DFT results

Q: What does HISS give for Cl at an interstitial site in low-density amorphous InGaZnO4, ρ = 5.24 g cm⁻³ (EF at the CBM, referenced to ½Cl2) (remark: a learned potential made the glass; not checked against measurements)?
A: The standard deviation over sites of the formation energy (charge -1) is 0.22 eV.